Computed values

With PET-OMat-S (machine-learned potential), we obtain for Ta3Fe (No. 225) an energy of mixing from Ta and Fe in the Im-3m structure of 21.86 meV/atom.